Computed values

PET-MAD-S 1.6 (machine-learned potential) gives As substituting for Nb in A15 Nb3Al (Pm-3n) (1 in 24) a substitution energy of -0.60 eV.
r2SCAN predicts that Ag₄SnSe₅ (001) (#87) (slab thickness = 10.9 Å) has a surface energy γ of 0.31 J m⁻².
PBEsol gives Nb substituting for Zr (13-fold site) in Zr3AgZn2 (P4/mmm) (1 in 12) a lattice parameter a of 3.031 Å, a lattice parameter c of 11.76 Å, a mean dopant-site bond length (CN = 13) of 2.995 Å and a per-atom volume change ΔV/V_0 of -1.599 %.
PET-OMat-S (machine-learned potential) gives MgHfIr₂ (110) (#225) (slab thickness = 4.5 Å) a surface energy γ of 1.77 J m⁻².
revM06 gives ZnCd₂Hg₂Se₂Te₃ (#8) a calculated band gap of 2.03 eV.
PBEsol gives V₄N₂PAs (11-20) (#187) (slab thickness = 7.5 Å) a surface energy γ of 1.94 J m⁻².
r2SCAN predicts that a germanium atom occupying a bismuth lattice site (Ge(Bi)) (4-fold site) in Ba₂Pd₄SbBi₃ (#21) (site fraction 1/9) has a near-Fermi-level density of states (DOS, window half-width ≈ 0.4 eV) of 0.496 states/eV per atom.
r2SCAN gives MoRu₂ (0001) (#194) (slab thickness = 13.0 Å) a surface energy γ of 2.16 J m⁻².